DFT results

formula & system & theory & remark & result \\
\hline
an O vacancy with added N near the interface of amorphous Al2O3 on amorphous InGaZnO4 & 1.6 Å into the amorphous InGaZnO4 from interface 2 & r2SCAN & one site in one model; one charge is only metastable; the glass itself may hold the carrier; includes a wider rearrangement of the stack; an unsure charge correction; the same calculation in HSE06 missed its lab check & +4/+3 CTL referenced to the VBM of amorphous InGaZnO4 1.76 eV; +3/+2 CTL referenced to the VBM of amorphous InGaZnO4 2.17 eV \\
substitutional N on an O site near the amorphous SiO2/amorphous InGaZnO4 interface & depth in a-InGaZnO4 = 1.1 Å, relative to interface 2 & HSE06 & one site in one model; the glass itself may hold the carrier; the defect moves or rebonds away from this site; an unsure charge correction; this method missed its lab check & +4/-1 CTL referenced to the VBM of amorphous InGaZnO4 1.76 eV \\
near-interface W_Ga plus H in an a-HfO2/a-InGaZnO4 stack & depth in a-InGaZnO4 = 1.4 Å, relative to interface 1 & HSE06 & one site in one model; one charge is only metastable; includes a wider rearrangement of the stack; not checked against measurements & +2/+1 CTL referenced to the VBM of amorphous InGaZnO4 3.97 eV; +2/0 CTL referenced to the VBM of amorphous InGaZnO4 3.83 eV \\